{"formula": "α-cristobalite SiO2(101) with 4.9 OCH3 per nm²", "xc": "r²SCAN on r²SCAN+rVV10 geometries", "out-of-plane ε_∞ in the middle of a thin slab": 2.2}
{"formula": "gaseous SnMeI3", "case": "name: triiodo(methyl)tin", "xc": "ωB97X-D3(BJ)", "Hirshfeld charge of the tin atom [e]": 0.37, "Hirshfeld charge on the CH₃ ligand [e]": -0.04, "Hirshfeld atomic charge of each I [e]": -0.11}
{"formula": "interstitial H atom close to the interface of HfO2/SiO2 with Si0.5Ge0.5(001) pseudomorphically strained to Si", "case": "0.3 Å into the Si0.5Ge0.5 from interface 1, the upper (001) face of Si0.5Ge0.5 against SiO2, bonded to 1 Ge + 1 Si at charge +1, bonded to 1 Si at charge -1", "xc": "HSE06 hybrid DFT", "remark": "one site in one model", "net magnetic moment (spin only) in charge state +1 [μ_B]": 0.00, "closest-neighbor bond length of the H atom, to Si, charge state +1 [Å]": 1.591, "IAO charge of the H atom, charge state +1 [e]": -0.15}
{"formula": "Cl transfer from Al(Me-amd)Cl* to the Al/Rh-terminated RhAl(110) surface to give Al(Me-amd)* and Cl*", "case": "Me-amd: N,N'-dimethylacetamidinate", "xc": "optB88-vdW//rev-vdW-DF2", "remark": "this method puts whole depositions too far uphill", "reaction energy relative to isolated adsorbed species, without coadsorbate interactions [eV]": 0.19}
{"formula": "gaseous Si(CF3)⁺", "case": "singlet, rearranged, cation of: (trifluoromethyl)silicon", "xc": "ωB97X-D3(BJ)", "vibrational zero-point energy [eV]": 0.340, "highest harmonic frequency [1/cm]": 1435}
{"formula": "non-crystalline In-Ga oxide of metal composition In:Ga = 3:1", "case": "H atom (neighbours Ga at 1.58 Å (which has 3 O), In at 2.20 Å (5 O); nearest O at 2.50 and 2.71 Å) at an O vacancy holding two H (charge +2; as one H on metal and a hydroxyl; the missing O was bonded to 1 In and 2 Ga; nearest metals Ga at 1.7 Å, Ga at 2.2 Å, In at 2.4 Å, In at 3.2 Å and Ga at 3.4 Å)", "xc": "LAK on r²SCAN geometries", "remark": "such values missed their lab check, which had only other elements; a learned potential made the glass; includes a lasting rearrangement of the glass", "²H QCC (C_Q) [MHz]": 0.073, "quadrupole asymmetry parameter η": 0.11}
{"formula": "hexagonal gallium mononitride", "case": "ruthenium interstitial defect, charge +2, atom: Ru with 6 N at 2.21 to 2.25 Å and 6 Ga at 2.30 to 2.73 Å, part of the defect", "xc": "r²SCAN ΔSCF", "remark": "such values missed their lab check, which had only other elements", "Ru 3d BE shift referenced to the ruthenium-on-gallium defect with charge +1 [eV]": -0.74, "Ru 3d BE shift due to initial-state effects, relative to the Ru-on-Ga defect at q = +1 [eV]": -0.82, "Ru 3d XPS shift due to final-state effects (referenced to ruthenium substituting for gallium in the +1 charge state) [eV]": 0.08}
{"formula": "ruthenium monosilicide", "sg": "Pm-3m", "case": "chlorine hopping between interstitial positions, exposed to Cl2 at 1 bar, extrapolated from infinite dilution, ignoring compound formation", "xc": "RPBE + harmonic transition-state theory on rescaled r²SCAN geometries and vibrations", "remark": "not checked against measurements; the small cell strains the interstitial, raising its energy; the small cell strains the saddle, raising its energy", "base-10 logarithm of the permeability in atoms per meter per second at 100 °C": -107.0, "base-10 logarithm of the permeability in atoms per meter per second at 400 °C": -51.5, "base-10 logarithm of the permeability in atoms per meter per second at 800 °C": -25.6}
{"formula": "(Mg, Ta) co-doped anatase TiO2 (1 Mg_Ti + 2 Ta_Ti in 8 f.u.)", "case": "lowest-energy ordering found, mechanically free, monoclinic Cm, ideal anatase axes chosen so that a ≤ b", "xc": "DFT (PBEsol)", "remark": "not checked against measurements", "a [Å]": 3.804, "unit-cell dimension b [Å]": 3.812, "unit-cell edge length c [Å]": 9.771, "cell volume divided by the number of formula units [Å³]": 35.41, "maximum angular distortion of the unit cell from 90° [degrees]": 0.1}
{"formula": "fcc Cu(111) with one adsorbed Cu atom per cell", "case": "surface unit cell of area 89 Å²", "xc": "LAK + Boltzmann transport", "remark": "the same calculation in r2SCAN missed its lab check", "diffuse scattering fraction 1 - p (0 for specular scattering)": 0.337, "surface-scattering contribution to the resistivity–thickness product per surface, thick-film limit [μΩ cm nm]": 3.96, "cross section for diffuse scattering per defect [Å²]": 11.9, "increase in ρt over the clean surface, normalized to 1 defect per nm² [μΩ cm nm]": 1.40}
{"formula": "gadolinium-doped wurtzite GaN (33.3% of cation sites)", "case": "(0001) film, biaxial strain ε = +3%, one quasi-random cation arrangement in a Ga32Gd16N48 cell", "xc": "r²SCAN+rVV10", "remark": "not checked against measurements", "lattice constant a [Å]": 3.506, "cell parameter c [Å]": 5.196}
{"formula": "NH3 adsorbed on chlorinated monoclinic HfO2(-111), with 2.3 terminal Cl and 6.9 bridging Cl per nm²", "case": "coverage 0.76 per nm², intact", "xc": "HSE06-D3//r²SCAN+rVV10", "remark": "not checked against measurements", "E_slab+ads − E_slab − E_ads,free [eV]": -0.67}
{"formula": "elementary step SiCl2I2* + * → SiClI2* + Cl* on tetragonal WSi2(112) with Si termination", "xc": "harmonic transition-state theory on RPBE//rev-vdW-DF2", "remark": "further bonds break past the saddle", "base-10 logarithm of the per-site reverse rate constant in s⁻¹ at 300 °C and unit coverages": -0.6, "log10 of the reactive sticking coefficient at 300 °C": -7.0}
{"formula": "Σ59 (7-13)[11-2] symmetric tilt grain boundary in fluorite NiSi2", "xc": "DFT (PBEsol)", "remark": "not checked against measurements", "work of separation [J/m^2]": 2.06}
{"formula": "a single Ru adatom on Ru(0001) with Al in a quarter of its top layer", "xc": "RPBE", "remark": "not checked against measurements; functionals disagree on its spin; the added element's arrangement is assumed", "adatom migration barrier for hopping in the most favourable direction [eV]": 0.649}
{"formula": "asymmetric [111] tilt grain boundary in fcc Rh with misorientation angle 25.9° and boundary planes (-9 16 -7)/(-1 1 0)", "xc": "r2SCAN meta-GGA", "ΔV/A [Å]": 0.33, "minimum Rh–Rh separation [Å]": 2.38}